Q: What does HSE06-D3(BJ)//r2SCAN+rVV10 with a ωB97M-V cluster correction give for the reaction O-BCl2* + N2H4 → O-BCl(NHNH2)* + HCl (co-reactant's ligand exchange; following O-H* + BCl3 → O-BCl2* + HCl; the grafted B is bonded to one O of the surface) on α-cristobalite SiO2(101) with 4.9 single silanols per nm² (1.63 nm² cell) (remark: r2SCAN+rVV10 missed its lab check on barriers; the saddle covers only part of the step)?
A: The energy barrier relative to the adsorbed reactants is 0.96 eV, the transition state energy ETS referenced to the non-interacting reactants is -0.78 eV and the largest energy rise from any state to any later state along the reaction coordinate, including product desorption is 1.34 eV.